Within DFT (PBEsol), Ru3Sr2BaO9 (space group P4/mmm) (+0.8% equibiaxial strain in (100)) is found to have a N(E) within ~0.4 eV of E_F of 0.613 states/eV per atom, a spin polarisation near the Fermi level of 0.41 %, a maximum spin magnetic moment on a single atom of 1.298 μB, a ΔE vs. the undeformed cell of 1.286 meV per atom and a mean in-plane stress σ_∥ (positive = tensile) of 2.196 GPa.